Compound & Case & Theory & Remark & Result \\
\hline
Al$_{2}$O$_{3}$ on the cation-terminated (001) face of In$_{0.5}$Ga$_{0.5}$As & O vacancy (charge +2; 3.3 Å into the amorphous Al2O3 from the interface; nearest its centre are Al at 2.2 Å, O at 2.5 Å and Al at 2.5 Å) in a stack & PBEsol on HSE06 geometries & atoms' shifts narrowly missed their lab check; one small model of the interface; the alloy is an ordered stand-in & initial-state Al 2p BE with the defect minus that without it, for one atom 2.2 Å from the defect center 0.94 eV; initial-state O 1s BE shift due to the defect for the atom with the lower of 2 distinct values 2.5 Å from its center 0.63 eV; defect-induced O 1s core-level binding energy shift (initial-state approximation, single atom at 2.5 Å from the defect centre, higher-valued of 2 groups there) 0.90 eV; initial-state Al 2p BE with the defect minus that without it, for one atom 2.5 Å from the defect center 0.84 eV; initial-state O 1s BE with the defect minus that without it, for one atom 2.6 Å from the defect center 0.96 eV; initial-state O 1s BE shift due to the defect for the atom with the lower of 2 distinct values 2.7 Å from its center 0.88 eV \\
a-Al$_{2}$O$_{3}$/a-InGaZnO$_{4}$ stack & O vacancy with added NH (charge 0; 1.2 Å into the amorphous InGaZnO4 from the interface; nearest its centre are H at 0.5 Å, N at 0.5 Å and Al at 2.0 Å) in a stack & PBEsol on HSE06 geometries & atoms' shifts narrowly missed their lab check; one small model of the interface & initial-state Al 2p BE with the defect minus that without it, for one atom 2.0 Å from the defect center -0.12 eV; initial-state Ga 2p BE with the defect minus that without it, for one atom 2.1 Å from the defect center -0.02 eV; initial-state In 3d BE with the defect minus that without it, for one atom 2.3 Å from the defect center -0.06 eV; initial-state O 1s BE with the defect minus that without it, for one atom 2.5 Å from the defect center -0.08 eV; initial-state O 1s BE with the defect minus that without it, for one atom 2.6 Å from the defect center -0.10 eV; initial-state O 1s BE shift due to the defect for the atom with the lower of 2 distinct values 2.9 Å from its center -0.12 eV \\
amorphous Al2O3 on amorphous SiO2 & interstitial H (charge +1; 4.0 Å into the amorphous Al2O3 from the interface; nearest its centre are H at 0.0 Å, O at 1.0 Å and O at 2.2 Å) in a stack & PBEsol on HSE06 geometries & atoms' shifts narrowly missed their lab check; one small model of the interface & initial-state Al 2p BE with the defect minus that without it, for one atom 2.7 Å from the defect center 0.55 eV; initial-state O 1s BE with the defect minus that without it, for one atom 2.8 Å from the defect center 0.58 eV; initial-state Al 2p BE with the defect minus that without it, for one atom 2.9 Å from the defect center 0.45 eV; initial-state O 1s BE with the defect minus that without it, for one atom 3.0 Å from the defect center 0.56 eV; initial-state Al 2p BE with the defect minus that without it, for one atom 3.0 Å from the defect center 0.54 eV; change in O 1s binding energy on introducing the defect (initial-state model, 2-atom average for the lower-valued of 2 kinds of site 3.1 Å from the defect centre) 0.60 eV \\
Al$_{2}$O$_{3}$-on-Al$_{0.25}$Ga$_{0.75}$N heterostructure with (0001) substrate orientation & O vacancy (charge +2; 0.8 Å into the amorphous Al2O3 from the interface at the Ga face (0001) of Al0.25Ga0.75N; nearest its centre are Al at 2.1 Å, O at 2.2 Å and Al at 2.2 Å) in a stack & PBEsol on HSE06 geometries & atoms' shifts narrowly missed their lab check; one small model of the interface; the glass has partly ordered & initial-state Al 2p BE with the defect minus that without it, for one atom 2.1 Å from the defect center 1.07 eV; initial-state O 1s BE with the defect minus that without it, for one atom 2.2 Å from the defect center 1.53 eV; initial-state Al 2p BE with the defect minus that without it, for one atom 2.2 Å from the defect center 0.90 eV; initial-state Ga 2p BE with the defect minus that without it, for one atom 2.2 Å from the defect center 1.71 eV; initial-state O 1s BE shift due to the defect for the atom with the lower of 2 distinct values 2.5 Å from its center 1.06 eV; defect-induced O 1s core-level binding energy shift (initial-state approximation, single atom at 2.5 Å from the defect centre, higher-valued of 2 groups there) 1.18 eV \\
a-Al$_{2}$O$_{3}$/a-InGaZn$_{4}$O$_{7}$ stack & O vacancy with added 2 F (charge 0; 0.9 Å into the amorphous Al2O3 from the interface; nearest its centre are F at 0.8 Å, Al at 1.5 Å and F at 1.7 Å) in a stack & PBEsol on HSE06 geometries & atoms' shifts narrowly missed their lab check; one small model of the interface & initial-state Al 2p BE with the defect minus that without it, for one atom 3.6 Å from the defect center 0.08 eV; initial-state Zn 2p BE with the defect minus that without it, for one atom 3.7 Å from the defect center 0.00 eV; initial-state O 1s BE with the defect minus that without it, for one atom 3.8 Å from the defect center -0.01 eV; initial-state O 1s BE with the defect minus that without it, for one atom 3.9 Å from the defect center -0.67 eV; initial-state O 1s BE with the defect minus that without it, for one atom 4.0 Å from the defect center 0.05 eV; initial-state O 1s BE with the defect minus that without it, for one atom 4.1 Å from the defect center 0.00 eV \\